First-principles data

crystal; system; functional; remark; result
CH3OH* → CH3O* + H* on Mo(110) already carrying 5.3 × 10¹⁴ Cl adatoms/cm²; 1.12 nm² cell; r²SCAN+rVV10//rev-vdW-DF2; "the same calculation in rev-vdW-DF2 missed its lab check on clean surfaces' barriers; the layer rearranges into a higher form than its reference, and a lower one may exist; any barrier to entering the layer is left out"; transition-state energy referenced to the vapor-phase reactant -0.30 eV
reaction AlH3(N(CH3)3)* → AlH3* + N(CH3)3* on Rh(111) precovered with 1.3 hfac per nm²; 1.57 nm² cell, hfac: hexafluoroacetylacetonate; RPBE//rev-vdW-DF2; only an estimate, as no saddle converged; transition-state energy referenced to the vapor-phase reactant -0.47 eV
the reaction HCOOH* → CHOH* + O* on Ru(0001) precovered with 5.9 CH3 per nm²; 1.02 nm² cell; rev-vdW-DF2; "this method missed its lab check on clean surfaces' barriers; any barrier to entering the layer is left out"; transition-state energy referenced to the vapor-phase reactant 0.23 eV
reaction IrCp(CO)2* → Ir(cyclo[CCHCHCHCH])(CO)2* + H* on Ir(111) precovered with 5.6 CO per nm²; 1.61 nm² cell; optB88-vdW//rev-vdW-DF2; the same calculation in rev-vdW-DF2 missed its lab check on clean surfaces' barriers; "transition-state energy referenced to the vapor-phase reactant -1.67 eV; ETS(covered) − ETS(clean), both relative to the gas phase 0.98 eV"
the reaction RuCp2* → Ru(cyclo[CCHCHCHCH])(Cp)* + H* on Al-terminated RuAl(100) precovered with 6.2 CH3 per nm²; 1.61 nm² cell; RPBE//rev-vdW-DF2; -; "transition-state energy referenced to the vapor-phase reactant 2.77 eV; ETS(covered) − ETS(clean), both relative to the gas phase 1.31 eV"
the reaction Si2Cl6* → 2 SiCl3* on Ni/Si-terminated NiSi(111) precovered with 2.6 PF3 per nm²; 1.16 nm² cell; RPBE//rev-vdW-DF2; "only an estimate, as no saddle converged; further bonds break past the saddle"; transition-state energy referenced to the vapor-phase reactant 3.44 eV
the reaction Ti(N(CH3)2)3(Cp)* → Ti(cyclo[CCHCHCHCH])(N(CH3)2)3* + H* on Si-terminated C54-TiSi2(111) precovered with 17.6 Ti per nm²; 1.82 nm² cell; r²SCAN+rVV10//rev-vdW-DF2; "the same calculation in rev-vdW-DF2 missed its lab check on clean surfaces' barriers; the program warned about an electronic state"; transition-state energy referenced to the vapor-phase reactant -3.68 eV
reaction SiH2I2* → SiH2I* + I* on Co/Si-terminated CoSi(100) precovered with 5.1 I per nm²; 1.17 nm² cell; RPBE//rev-vdW-DF2; "the layer rearranges into a higher form than its reference, and a lower one may exist; the search may have missed a lower arrangement of the layer; any barrier to entering the layer is left out; only an estimate, as no saddle converged"; transition-state energy referenced to the vapor-phase reactant 2.89 eV
SiH3Cl* → SiH3* + Cl* over Si-terminated tetragonal WSi2(112) in the presence of 9.6 CO per nm²; 1.24 nm² cell; RPBE//rev-vdW-DF2; "the layer has a lower arrangement that the search missed; the surface itself rearranges; counts from the reactant's rearranged layer; the top may be too high, as its layer is in a higher form than the reactant's; the search may have missed a lower arrangement of the layer; may include a further rebuilding of the surface; the layer is metastable"; transition-state energy referenced to the vapor-phase reactant 2.59 eV
reaction Al(CH3)2Cl* → Al(CH3)Cl* + CH3* on Al-terminated θ-CuAl2(001) precovered with 3.8 (Cp) per nm²; 1.83 nm² cell; RPBE//rev-vdW-DF2; "the barrier may be far too high, as the path may not begin at the reactant's lowest pose; the layer rearranges into a higher form than its reference, and a lower one may exist; the search may have missed a lower arrangement of the layer"; transition-state energy referenced to the vapor-phase reactant 2.30 eV